According to DFT-r2SCAN, interstitially incorporated Bi in amorphous Ti38B25N37 (initially placed in the largest voids and relaxed, averaged over sites) (remark: a learned potential made the glass) has a net atomic charge of Bi at its resting site from Bader analysis of -0.24 e, an atomic volume of Bi at its relaxed site from Bader analysis of 25.8 Å³, a m_Bi at the local minimum of 0 Bohr magnetons and a shortest Bi–X distance (X = any atom), relaxed geometry of 2.45 Å.